DFT results

Mn2Fe2Co2GaAl (P-4m2) | r2SCAN | Co–Ga nearest-neighbor distance: 2.50 angstrom | Fe–Al nearest-neighbor distance: 2.50 angstrom | Mn–Co nearest-neighbor distance: 2.50 angstrom | Mn–Fe nearest-neighbor distance: 2.50 angstrom
Sn4Mg (#14) | r2SCAN | electronic density of states N(EF) with SO coupling: 0.36 per eV per atom